MgSnO₂ (space group No. 99)
functional: DFT-LDA
calculated band gap: 1.45 eV

TaWN2 (space group P-6m2)
functional: DFT (PBEsol)
density: 15.73 g/cm³
mean distance to the nearest neighbour: 2.194 Å
lattice constant a: 2.887 Å
lattice constant c: 5.743 Å
mean distance from the W site to its 6 nearest neighbours: 2.188 Å